[r2SCAN meta-GGA] B2CrV (Amm2, no. 38): mass density = 6.03 g/cm³, E_hull (compound itself excluded from the hull) = 1 meV per atom, energy of cohesion = 5.80 eV per atom, DOS(E_F) = 0.55 per eV per atom
[r2SCAN meta-GGA] FeNaO2 (I-42d, no. 122): mass density = 3.46 g/cm³, E_hull (compound itself excluded from the hull) = 12 meV per atom, energy of cohesion = 4.64 eV per atom [lab value: FeNaO2 (phase not stated): density 4.05 g/cm³]
[r2SCAN meta-GGA] WCrP2 (P63/mmc): mass density = 8.59 g/cm³, E_hull (compound itself excluded from the hull) = -15 meV per atom, energy of cohesion = 5.07 eV per atom, DOS(E_F) = 0.30 per eV per atom
[r2SCAN meta-GGA] GdGeNb4 (Cmcm, no. 63): mass density = 8.45 g/cm³, E_hull (compound itself excluded from the hull) = 64 meV per atom, energy of cohesion = 5.91 eV per atom, DOS(E_F) = 0.79 per eV per atom